DFT results

amorphous InGaO_x (In/Ga = 1/2), Ga atom (bonded to 4 O; 3.73 Å from the defect) at an O vacancy holding one H (charge +1; as H on metal; the missing O was bonded to 1 In and 2 Ga; nearest metals Ga at 1.8 Å, Ga at 1.9 Å, In at 2.1 Å, Ga at 3.0 Å and Ga at 3.3 Å) by LAK on r²SCAN geometries (remark: such values missed their lab check; a learned potential made the glass) -> NQCC C_Q for Ga-71 23.8 MHz
amorphous In-Ga-Zn-O (In:Ga:Zn = 1:3:6), Ga atom (bonded to 4 O at 1.82 to 1.86 Å) (the higher in coupling of 2 such), pristine structure from quench run 7 by r²SCAN with semicore states (remark: such values missed their lab check; a learned potential made the glass) -> NQCC C_Q for Ga-71 12.7 MHz
amorphous Ga-Zn oxide (Ga:Zn = 5:1), Ga atom (bonded to 5 O; 3.83 Å from the defect) at interstitial H (charge +1; as a hydroxyl; nearest metals Ga at 2.3 Å, Ga at 2.5 Å, Zn at 2.6 Å, Ga at 2.6 Å and Zn at 3.1 Å) by DFT (r2SCAN) (remark: such values missed their lab check; a learned potential made the glass) -> NQCC C_Q for Ga-71 -11.2 MHz, EFG tensor asymmetry 0.41
amorphous In-Ga-Zn-O (In:Ga:Zn = 5:1:6), Ga atom (with a share of the trapped electrons; neighbours O at 1.84, 1.86 and 1.94 Å; nearest metal Zn at 2.65 Å; 1.41 Å from the defect) at an O vacancy (charge 0; the missing O was bonded to 1 In, 1 Ga and 2 Zn; nearest metals Ga at 1.4 Å, Zn at 1.6 Å, Zn at 1.7 Å, In at 2.7 Å and Zn at 3.3 Å) by HSE06 on r²SCAN geometries (remark: such values missed their lab check; a learned potential made the glass) -> NQCC C_Q for Ga-71 11.6 MHz, EFG tensor asymmetry 0.53
amorphous Ga-Zn oxide (Ga:Zn = 1:5), Ga atom (bonded to 5 O at 1.86 to 2.01 Å), defect-free, quenched sample 6 by r²SCAN with semicore states (remark: such values missed their lab check; a learned potential made the glass) -> NQCC C_Q for Ga-71 3.4 MHz
amorphous GaZnO_x (Ga/Zn = 2/1), Ga atom (bonded to 4 O; 3.48 Å from the defect) at interstitial H (charge +1; as a hydroxyl; nearest metals Ga at 2.3 Å, Ga at 2.5 Å, Ga at 2.5 Å, Ga at 2.7 Å and Zn at 2.8 Å) by LAK on r²SCAN geometries (remark: such values missed their lab check; a learned potential made the glass; includes a lasting rearrangement of the glass) -> NQCC C_Q for Ga-71 -11.1 MHz
amorphous In-Ga-Zn-O (In:Ga:Zn = 1:2:1), Ga atom (bonded to 4 O at 1.85 to 1.91 Å), pristine structure from quench run 8 by r²SCAN with semicore states (remark: such values missed their lab check; a learned potential made the glass) -> NQCC C_Q for Ga-71 -16.3 MHz
amorphous GaZnO_x (Ga/Zn = 1/1), Ga atom (bonded to 4 O at 1.86 to 1.91 Å), pristine structure from quench run 3 by r²SCAN with semicore states (remark: such values missed their lab check; a learned potential made the glass; the sign means little, as η is near 1) -> NQCC C_Q for Ga-71 -22.3 MHz